Computed values

According to rev-vdW-DF2, Ti(CH₃CH(CH₂)O)/Ti₅Si₃(0001) (Si/Ti termination) has a minimum Ti-Ti bond length between adsorbate and surface of 2.53 Å, a shortest adsorbate-to-substrate Ti–Si bond distance of 2.59 Å, a shortest adsorbate-to-substrate C–Ti bond distance of 2.38 Å, a shortest adsorbate-to-substrate H–Ti bond distance of 2.06 Å, a shortest adsorbate-to-substrate O–Ti bond distance of 2.03 Å and a r_max(C–C), adsorbate-internal bonds of 1.57 Å.